FePtF6 (space group R-3); SevenNet-l3i5 (machine-learned potential); second-order elastic constant C<sub>44</sub>: 27.21 GPa; Poisson's ratio from the Hill-averaged bulk and shear moduli: 0.207; v<sub>L</sub> (polycrystal): 2.746 km/s; speed of sound (shear waves, polycrystal): 1.669 km/s; Θ<sub>D</sub> (elastic): 230.6 K
HgMg<sub>5</sub>Se<sub>4</sub>Te<sub>2</sub> (space group P3m1); PET-OMat-S (machine-learned potential); second-order elastic constant C<sub>44</sub>: 11.73 GPa; Poisson's ratio from the Hill-averaged bulk and shear moduli: 0.351; v<sub>L</sub> (polycrystal): 3.720 km/s; speed of sound (shear waves, polycrystal): 1.784 km/s; Θ<sub>D</sub> (elastic): 192.3 K
CoAgAl<sub>5</sub> (space group R3m); PET-OMat-S (machine-learned potential); second-order elastic constant C<sub>44</sub>: 41.77 GPa; Poisson's ratio from the Hill-averaged bulk and shear moduli: 0.320; v<sub>L</sub> (polycrystal): 5.648 km/s; speed of sound (shear waves, polycrystal): 2.908 km/s; Θ<sub>D</sub> (elastic): 389.6 K
Sc<sub>3</sub>Pd<sub>2</sub>In<sub>4</sub> (space group P-6); PET-OMAD-S (machine-learned potential); second-order elastic constant C<sub>44</sub>: 59.72 GPa; Poisson's ratio from the Hill-averaged bulk and shear moduli: 0.295; v<sub>L</sub> (polycrystal): 4.328 km/s; speed of sound (shear waves, polycrystal): 2.332 km/s; Θ<sub>D</sub> (elastic): 285.9 K